{"formula": "Mg2Co3O8", "sg": "P-1", "xc": "r2SCAN+U", "ΔH_f [eV per atom]": -1.6}
{"formula": "potassium tetrafluoromanganate(III)", "sg": "P4/mmm", "xc": "DFT-HSE06", "ΔH_f [eV per atom]": -2.8}
{"formula": "Cd4ZnTe5", "sg": "R3m", "case": "carriers: holes, per-atom: 0.1", "xc": "DFT-r2SCAN", "r2SCAN T_c for p-type doping of 0.1 holes per atom [K]": 0.0, "r2SCAN-based critical temperature for superconductivity in anisotropic theory under p-type doping of 0.1 holes per atom [K]": 0.0, "EPC constant λ at a p-type doping level of 0.1 holes/atom (r2SCAN)": 0.25, "logarithmic average frequency of the Eliashberg function α²F(ω) from r2SCAN with 0.1 doped holes per atom [meV]": 6.4}
{"formula": "Nb6Mo3Ru", "sg": "P2_1/m", "xc": "r2SCAN+rVV10", "intermediate-to-maximum principal plasma frequency ratio": 0.95, "solar absorptance α_s (flat surface) [%]": 32, "visible light transmission (VLT) at 200 nm film thickness [%]": 0.00, "LSPR quality factor −ε′/ε″ (λ = 555 nm)": 0.11, "R at 555 nm [%]": 59, "difference in reflectivity between polarization directions at a wavelength of 555 nm [points]": 2}
{"formula": "CaPbTe2", "sg": "P4/mmm", "case": "temperature: 300", "xc": "DFT-HSE06", "c-axis lattice thermal conductivity at room temperature from the Boltzmann transport equation with HSE06 [W/m-K]": 2.42}
{"formula": "Mg4Hg3Ga", "sg": "P4/mmm", "xc": "r2SCAN+rVV10", "magnetic moment per atom [μ_B/atom]": 0.0}
{"formula": "Er2PdGa3", "sg": "Cm", "xc": "DFT-r2SCAN", "density [g/cm^3]": 9.31, "E_compound − E_competing phases [meV per atom]": 25, "total DOS at the Fermi energy [per eV per atom]": 0.39}
{"formula": "Sr3AlO4F", "sg": "I4/mcm", "xc": "DFT-r2SCAN", "ΔH_f [eV per atom]": -3.4}
{"formula": "Ba2Bi3", "sg": "Immm", "xc": "DFT-PBEsol", "ρ(300 K) for 8 nm × 8 nm wire [μΩ cm]": 45.6}
{"formula": "BaMg2Bi2", "sg": "P-3m1", "xc": "r2SCAN+rVV10", "fully quasi-harmonic mean linear thermal expansivity at room temperature computed with r2SCAN [ppm/°C]": 14.4, "fraction of the positive contribution to thermal expansion canceled by modes with negative Grüneisen parameters at room temperature (r2SCAN) [%]": 1}
{"formula": "LuPtP", "sg": "P-6m2", "xc": "DFT-r2SCAN", "density [g/cm^3]": 12.18, "E_compound − E_competing phases [meV per atom]": -30, "atomisation energy per atom [eV per atom]": 5.87, "total DOS at the Fermi energy [per eV per atom]": 0.32}
{"formula": "Fe4Al", "sg": "I4/m", "xc": "DFT-r2SCAN", "ΔH_f [eV per atom]": -0.1}
{"formula": "antifluorite lithium selenide", "xc": "DFT-HSE06", "calculated bandgap [eV]": 3.8}
{"formula": "lithium scandate", "sg": "I4_1/amd", "xc": "DFT-HSE06", "calculated bandgap [eV]": 5.8}
{"formula": "Mo2TeS3", "sg": "P3m1", "xc": "DFT-HSE06", "calculated bandgap [eV]": 0.7}
{"formula": "La2Zn5Ga3", "sg": "Ibam", "xc": "isotropic Eliashberg theory in r2SCAN", "T_c (iso. Eliashberg, r2SCAN) [K]": 0.0}
{"formula": "Na5CoO2Se", "sg": "P4/mmm", "xc": "r2SCAN+rVV10", "density [g/cm^3]": 2.79, "E_compound − E_competing phases [meV per atom]": 0, "atomisation energy per atom [eV per atom]": 3.39}
{"formula": "Mn8Rh(211)", "sg": "I4/mmm", "xc": "DFT-r2SCAN", "surface formation energy [J/m2]": 1.8}
{"formula": "orthorhombic strontium cerate", "xc": "DFT-r2SCAN", "volume [Å³ per atom]": 16}
{"formula": "AgZnInTe3(011)", "sg": "C222_1", "xc": "r2SCAN+rVV10", "surface formation energy [J/m2]": 0.4}
{"formula": "Fe8Co2Si(10-1)", "sg": "C2/m", "xc": "DFT-r2SCAN", "work function [eV]": 4.5}
{"formula": "NbS2BrCl", "sg": "P-1", "xc": "DFT-HSE06", "calculated smallest direct gap [eV]": 2.43}
{"formula": "LaCoN3", "sg": "P2_1/c", "xc": "DFT-HSE06", "calculated smallest direct gap [eV]": 0.59}
{"formula": "Ta2Se3", "sg": "P2_1/m", "xc": "G0W0 from r2SCAN", "band narrowing at E_F from r2SCAN to G0W0 [%]": -1, "width of the occupied bands in r²SCAN-based single-shot GW [eV]": 7.61, "Fermi-level renormalisation factor Z from single-shot GW on r²SCAN": 0.687}
{"formula": "BiAl(BO3)2", "sg": "C2", "xc": "PBE0", "magnetic moment per atom [μ_B/atom]": 0.0}
{"formula": "Ca3AlGe3", "sg": "Imm2", "xc": "DFT-r2SCAN", "volume [Å³ per atom]": 24}
{"formula": "TiGe2O6", "sg": "C2/c", "xc": "perturbation theory (r2SCAN+U)", "ion-clamped dielectric constant passed to AMSET": 3.7}
{"formula": "Mg3Se2S", "sg": "P-3m1", "case": "temperature: 300, mass of: S, mass: 79.0", "xc": "Boltzmann equation in the hybrid HSE06, with S's mass set to 79", "average lattice thermal conductivity at room temperature from the Boltzmann transport equation (HSE06, mass of one element changed) [W/m-K]": 5.57, "phonon thermal conductivity κ_ph in the best heat-conducting direction at room temperature from HSE06 Boltzmann transport, with the mass of one atomic species altered [W/m-K]": 6.18, "smallest eigenvalue of κ_lat (HSE06, phonon BTE, T = 300 K, one element's mass altered) [W/m-K]": 5.27, "phonon thermal conductivity anisotropy (highest/lowest direction) at room temperature from the Boltzmann equation in HSE06, with mass substitution on one element": 1.17, "average isotopically pure lattice thermal conductivity at room temperature (BTE, HSE06, atomic mass of one element changed) [W/m-K]": 5.68, "phonon ⟨Γ/ω⟩ at room temperature (HSE06, BTE, modified mass for one element) [%]": 3.62}
{"formula": "ZrMoMn", "sg": "Imma", "xc": "DFT-r2SCAN", "ΔH_f [eV per atom]": -0.1}
{"formula": "AgAlSiTe4", "sg": "I-4", "xc": "Boltzmann equation in r2SCAN+rVV10", "proportion of κ_L due to wave-like phonon tunnelling at room temperature (Boltzmann equation, r2SCAN) [%]": 1.91, "ratio of largest to smallest principal lattice thermal conductivity at room temperature from the phonon Boltzmann equation at the r²SCAN level": 1.01, "lowest directional κ_L at room temperature (r2SCAN, phonon BTE) [W/m-K]": 2.50, "r2SCAN BTE mode-averaged phonon linewidth normalized by frequency at room temperature [%]": 1.32, "direction-averaged lattice thermal conductivity κ_L at room temperature from dispersion-corrected r2SCAN [W/m-K]": 2.52}
{"formula": "RuSi2", "sg": "Cmce", "xc": "r2SCAN's bands fitted to HSE06's (with spin-orbit coupling)", "E_g of the adopted band structure in HSE06 with spin-orbit interaction [eV]": 1.14}
{"formula": "Ba3PtSb2", "sg": "Pnma", "xc": "DFT-r2SCAN", "B_0 [GPa]": 33}